Simulation summary

When Mg4Nb2O9(0001) with a Re(10-11) overlayer is calculated with r2SCAN+rVV10 (remark: this method failed a lab check: work of separation), the work of separation is 1.71 J m-2.
We ran a dielectric-dependent hybrid with spin–orbit coupling on the YScO3/PbTi0.75Zr0.25O3 heterojunction (substrate: BiScO3(001)) (remark: this method failed a lab check: barrier for electrons) and found that its CBO (PbTi0.75Zr0.25O3 − YScO3) is -3.01 eV.
We ran r2SCAN meta-GGA on Nb2V in No. 139 and found that its E_f is 0.03 eV/atom.
We ran r2SCAN+rVV10 on hexagonal NbN(10-11) with a Sn(110) overlayer, lattice match 4 and found that its work of separation is 2.63 J m-2, its shortest interfacial contact distance is 2.91 Å and its ΔΦ (Sn relative to NbN) is 0.940 eV.
We ran r2SCAN meta-GGA on BaPb6Sr (20-25) in No. 166 and found that its surface formation energy is 0.39 J m-2.
We ran r2SCAN+rVV10 on SrS(100) with a MgGeAs2(001) overlayer and found that its work of separation is 0.790 J m-2, its shortest interfacial contact distance is 2.32 Å and its interface dipole is 2.59 eV.
When AlInN2(100) [wurtzite (11-20)] with a Fe3Si(100) overlayer is calculated with r2SCAN+rVV10, the shortest interfacial contact distance is 1.95 Å and the interface dipole is 0.362 eV.
We ran r2SCAN meta-GGA on Co5Rh4 in No. 139 and found that its density ρ is 10.42 g/cm³, its energy above the lowest-energy combination of other phases is 47 meV atom⁻¹, its cohesive energy Ec is 5.02 eV/atom and its Fermi-level density of states is 0.89 per eV per atom.